Sr6Te5Se [C2/m] by PBEsol → low-frequency dielectric constant 12
Cd1 O6 Te1 Zn2 [R3] by r²SCAN → low-frequency dielectric constant 15
Ca2 I1 O6 Rb1 [R-3] by r²SCAN → low-frequency dielectric constant 9
KTaO3 [R-3] by r²SCAN → low-frequency dielectric constant 10 [experiment: KTaO3 (cubic, Pm-3m): static permittivity 243]
BeZn2SeTe2 [P63mc] by r2SCAN+D3(BJ)-ATM → low-frequency dielectric constant 9
La1 Na1 O1 Se1 [P4/nmm], cell parameters taken from LaAgOSe by r²SCAN → low-frequency dielectric constant 14
Al2 Ru1 Ti1 [F-43m], +2.4% (001) biaxial strain by PBEsol (remark: doubtful) → low-frequency dielectric constant 63
Mg4 S1 Te3 [R3m] by PBEsol → low-frequency dielectric constant 8
MgCd2HgS4 [Pm], -1.2% uniaxial strain along [001] by PBEsol (remark: doubtful) → low-frequency dielectric constant 10
Ga6 In1 P7 [Imm2], +0.8% (001) biaxial strain by PBEsol → low-frequency dielectric constant 13
beta-gallium sesquioxide, +2.4% (100) biaxial strain by PBEsol → low-frequency dielectric constant 13 [experiment: unstrained Ga2O3 (β, monoclinic, C2/m): static permittivity 10]
NaCl-type magnesium selenide, +3.6% axial strain along [001] at fixed cross-section by LDA → low-frequency dielectric constant 22